An O atom (bonded to 2 In and 2 Zn at 1.92 to 2.13 Å) in amorphous InGaZnO_x (In/Ga/Zn molar ratio 4/2/3) (defect-free, melt-quenched sample 2) was studied in r2SCAN meta-GGA (remark: such values missed their lab check; a learned potential made the glass), where its quadrupole coupling C_Q of ¹⁷O equals -0.85 MHz and its field-gradient asymmetry η equals 0.26.